DFT results

HfO₂ with tungsten on 6.25% of its cation sites and charge-compensating vacancies on 3.12% of its cation sites, in the polar orthorhombic Pca2_1 phase, zero stress, one Hf₂₉W₂O₆₄ SQS supercell, best unconstrained minimum-energy path found for switching 32 f.u. by r2SCAN+rVV10 (remark: not checked against measurements) → energy barrier for polarization reversal 50.6 meV per formula unit
Ge_W in free-standing monolayer 2H-WSe₂ by r2SCAN+rVV10+SOC (remark: such values missed their lab check) → (+1/0) defect level above the top of the valence band -0.20 eV, (+1/0) defect level below the bottom of the conduction band 1.61 eV, vacuum-aligned ε(+1/0) -5.29 eV, (0/−1) defect level above the top of the valence band 0.69 eV, (0/−1) defect level below the bottom of the conduction band 0.72 eV, vacuum-aligned ε(0/-1) -4.40 eV
cubic Y₂O₃, diffusion of the N_O-V_O complex, path: the lowest for long-range travel, charge +1 by r2SCAN (remark: a rival form or path lies close; not checked against measurements) → migration barrier at a hydrostatic volumetric strain of -1.5% 1.527 eV, migration barrier at a hydrostatic volumetric strain of +1.5% 1.400 eV, activation energy for migration in the most favorable orientation, (001) biaxial strain of -2% 1.528 eV, activation energy for migration in the most favorable orientation, (001) biaxial strain of +2% 1.231 eV, activation energy for migration in the most favorable orientation, uniaxially stressed along [110] to -1% strain 1.499 eV, activation energy for migration in the most favorable orientation, uniaxially stressed along [110] to +1% strain 1.411 eV
gas-phase DI channel e⁻ + CoBr(CO) → 2e⁻ + Co(CO)⁺ + Br by B2GP-PLYP-D3(BJ)//ωB97X-D3(BJ) (remark: not checked against measurements) → thermochemical threshold at 0 K 11.00 eV
gas-phase ion-pair formation e⁻ + InCl2(NMe2) → InCl(NMe2)⁺ (as loosely held pieces) + Cl⁻ + e⁻ by PBE0-D3(BJ)//ωB97X-D3(BJ) (remark: not checked against measurements) → thermochemical threshold at 0 K 5.52 eV
zinc-blende BP [F-43m], In on B's site, neutral by r2SCAN + T-matrix and Boltzmann transport (remark: this method missed its lab check) → 300 K lattice thermal conductivity at a defect density of 1E17 cm-3 465 W/mK, κ_ph (T = 300 K, n_def = 1 × 10¹⁸ cm⁻³) 429 W/mK, phonon contribution to the thermal conductivity at 300 K with 1 × 10¹⁹ defects per cm³ 316 W/mK, lattice heat conductivity for 1 × 10²⁰ defects per cubic centimetre at 300 K 135 W/mK
amorphous HfO₂ with 6.7 OH/nm², reaction [CH3O3S]* + Hf(NMe2)4 → NMe2* + [CH3O3S]Hf(NMe2)3* (Hf(NMe2)4 = tetrakis(dimethylamido)hafnium) at a full inhibitor layer of methanesulfonic acid (bound by MeSO3H + OH* → CH3SO3* + H2O; 4.2 per nm²), 1.19 nm² surface unit cell by r2SCAN+rVV10 (remark: not checked against measurements; from a constrained structure, not a true saddle; one patch of a glass that a learned potential made; the constraint may raise the top) → energy of the transition state with respect to the separated reactants 0.98 eV, barrier height measured from the adsorbed state 1.91 eV
Al3 Sc1 [Pm3̄m], Nb in solid solution, chemical potentials bounded by the elemental phases or spontaneous vacancy formation, competing compounds not considered by RPBE on r2SCAN geometries (remark: the same calculation in r2SCAN missed its lab check; this route is in doubt) → equilibrium activation energy Q for diffusion via Al vacancies in the Al-rich limit, measured from its lowest-energy site 4.56 eV, equilibrium activation energy for diffusion by the Al vacancy mechanism, relative to its most stable site (Sc-rich limit) 1.98 eV
amorphous InGaZnO4, Ga atom (bonded to 4 O; 3.71 Å from the defect) at an O vacancy holding one H (charge +1; as H on metal; the missing O was bonded to 3 In and 1 Ga; nearest metals Ga at 1.9 Å, In at 2.2 Å, In at 2.4 Å, In at 2.6 Å and Ga at 3.6 Å) by r2SCAN (remark: such values missed their lab check; a learned potential made the glass) → nuclear quadrupole coupling constant C_Q of ⁷¹Ga 16.2 MHz, quadrupolar asymmetry 0.71
anatase-type TiO₂ with Zr occupying 1 of the Ti sites in 8 formula units, (001) film at +2% biaxial strain, space group P2, the ideal anatase cell's axes a ≤ b by PBEsol (remark: not checked against measurements; includes local shifts around the defects) → average polar displacement of Ti along a 0.009 Å, mean polar off-centring of titanium along the b axis 0.009 Å, avg. Ti polar shift ∥ c 0.000 Å
interstitial H in amorphous Ga-Zn oxide (Ga:Zn = 2:1), mean over sites by r2SCAN (remark: a learned potential made the glass; not checked against measurements; some of its traps are shallow in r2SCAN, and may ionise in a larger cell) → E_rel of OH next to two trapped electrons (charge -1, hydride taken as zero) -0.14 eV
amorphous SiO₂ with 4.1 OH/nm², reaction O-H* + Ru(C6H6)(chd) → O-Ru(C6H6)(chd·H)* (Ru(C6H6)(chd) = (benzene)(1,3-cyclohexadiene)ruthenium) at a full inhibitor layer of acetic acid (bound by AcOH + OH* → C2H3O2* + H2O; 3.4 per nm²), less one molecule per cell,, 1.45 nm² surface unit cell by rev-vdW-DF2//r2SCAN+rVV10 (remark: not checked against measurements; a spectator ligand has slipped on or left its metal; one patch of a glass that a learned potential made; the slab has a lower form) → reaction energy before product desorption, relative to the separated reactants 0.44 eV
a free-standing (110) film of 10 cation layers cut from rock salt (Fm-3m) MgO, 2×2 cell, with 2 × (O added as a peroxide) on each face per 50 Å² cell by r2SCAN+rVV10 (remark: not checked against measurements; rough) → singlet-to-triplet excitation energy 3.7 eV
gas-phase ion-pair formation e⁻ + IrCp(NH3) → IrCp⁻ + NH3⁺ + e⁻ by ωB97M-V//ωB97X-D3(BJ) (remark: not checked against measurements) → thermochemical threshold at 0 K 10.62 eV
amorphous indium gallium zinc oxide with an atomic ratio of In:Ga:Zn = 1:3:2, Ga atom (neighbours O at 1.83, 1.85, 1.86 and 1.90 Å; nearest metal Zn at 2.90 Å; 4.49 Å from the defect) at an O vacancy (charge +1; the missing O was bonded to 2 In, 1 Ga and 1 Zn; nearest metals In at 2.1 Å, Zn at 2.2 Å, In at 2.4 Å, Ga at 3.0 Å and Zn at 3.1 Å) by LAK on r2SCAN geometries (remark: not checked against measurements; a learned potential made the glass; the isotropic part lacks core polarization; this form is never the stable one in HSE06) → isotropic hyperfine parameter for ⁶⁹Ga 94.0 MHz, ⁶⁹Ga hyperfine tensor principal component with the smallest absolute value 91.0 MHz, intermediate-magnitude principal value of the ⁶⁹Ga hyperfine tensor 91.0 MHz, largest-magnitude principal value of the ⁶⁹Ga hyperfine tensor 101 MHz
pseudomorphic Cu on bare MgO(100) by PBEsol (remark: the same calculation in r2SCAN+rVV10 missed its lab check on wetting) → differential formation energy per atom of monolayer 1, unstrained bulk metal reference (wetting if negative) 1.77 eV, energy change per atom on transferring metal from its unstrained bulk to monolayer 2 -0.35 eV, energy change per atom on transferring metal from its unstrained bulk to monolayer 3 0.18 eV, formation energy of the first monolayer per unit area, from the bulk metal and the bare substrate 3.22 J/m2, average energy per atom to desorb the whole first monolayer as free atoms 2.31 eV
gaseous nitric acid (HNO3), O atom (bonded to H and N), single molecule in vacuum by r2SCAN+rVV10 → O–H bond length 0.97 Å, O–N bond length 1.42 Å
phosphosilicate glass with one P to eight Si (modelled as Si32P4O74), reaction P-O + H2O → P-OH + H-O of one molecule with one P-O bond, at one 1.59 Å bond picked as typical, with the attacked P bonded to 4 O, and the leaving O to 2 P at an angle of 133° to the bond by rev-vdW-DF2 on r2SCAN+rVV10 geometries (remark: not checked against measurements; the glass is a bond-switching model) → energy of the pre-reaction complex relative to the gas-phase molecule and the bare glass -0.47 eV
4H-SiC, pair made of B substituting for Si and a vacancy on the C sublattice, 4H polytype, charge 0, spin 1/2, on the hexagonal site of C and the quasi-cubic site of Si, about Cs symmetry, nucleus: B with 3 C at 1.63 to 1.64 Å, part of the defect, 3.54 Å from the atom with the most spin by PBEsol on HSE06 geometries → isotropic component of the boron-11 hyperfine interaction -0.46 MHz, b(¹¹B) (A∥ = a + 2b) 0.60 MHz, nuclear quadrupole coupling constant of ¹¹B 3.74 MHz, integrated spin magnetization in the atom's Voronoi volume 0.007 electrons
wurtzite Zn0.67Mg0.33O with Ti on 2.08% of the cation sites and compensating vacancies on 2.08% of the cation sites, stress-free, one quasi-random Zn30Mg16TiO48 cell, single domain by LDA (remark: the same calculation in r2SCAN+rVV10 missed its lab check) → piezoelectric strain constant d33 17.9 pm/V, piezoelectric strain constant d31 -7.7 pm/V, piezoelectric strain constant d15 -11.1 pm/V, effective piezoelectric coefficient d33,f of a clamped film along c 8.66 pm/V
amorphous indium gallium oxide with an atomic In:Ga ratio of 1:5, Ga atom (neighbours O at 1.82, 1.87, 1.90 and 1.92 Å; nearest metal Ga at 2.80 Å; 2.12 Å from the defect) at an O vacancy (charge +2; the missing O was bonded to 3 Ga; nearest metals Ga at 1.7 Å, Ga at 2.1 Å, Ga at 2.2 Å, Ga at 2.4 Å and Ga at 3.2 Å) by HSE06 ΔSCF on r2SCAN geometries (remark: not checked against measurements; a learned potential made the glass; without the cell's charged background, about 0.2 eV higher per unit of positive charge) → Ga 2p XPS binding energy shift vs. the mean over Ga atoms in the defect-free film 0.92 eV
the gas-phase abstraction Ir(acac)(CO)2 + CH3 → Ir(CH3C(O)CHC(CH2)O)(CO)2 + CH4, acac: acetylacetonate by ωB97X-D3(BJ) → ΔS‡(298 K, 1 bar) relative to separated reactants on the doublet surface -128.9 J/(mol K), zero-point energy of the doublet transition state relative to the separated reactants -2.4 kJ mol⁻¹
Ni1 Si1 [Pnma], helium trapped by the silicon vacancy, He with 6 Ni and 4 Si neighbors by r2SCAN → ħω_min of the three He normal modes (frozen host) 43 meV, second-lowest of the three local vibrational mode energies of He (host atoms fixed) 54 meV, highest vibrational mode energy ħω of He (host atoms fixed) 54 meV
MoCl₅ adsorbed on the Mo(110) surface by r2SCAN+rVV10//rev-vdW-DF2 (remark: the same calculation in rev-vdW-DF2 missed its lab check on binding energies; some starts fell apart, so it may be short-lived) → Gibbs adsorption energy within the harmonic approximation at 200 °C and 10 Pa -5.52 eV, Gibbs adsorption energy within the harmonic approximation at 300 °C and 10 Pa -5.23 eV, Gibbs adsorption energy within the harmonic approximation at 400 °C and 10 Pa -4.95 eV